Computed values

A surface Co atom (bonded to H and 9 Co; level with the adsorbate-free surface's top heavy atom; one of 2 alike) beside the adsorbed product of the step B2H6 → H* + B2H5* (B2H6 dissociates at its B-H bond) on adsorbate-free Co(0001) (coverage 1.19 per nm²) was studied in r²SCAN+rVV10 (remark: the product may have lower forms), where its bond length d(Co-H) equals 1.74 Å, its shortest Co-Co bond distance equals 2.41 Å and its length of the longest cobalt–cobalt bond equals 2.48 Å.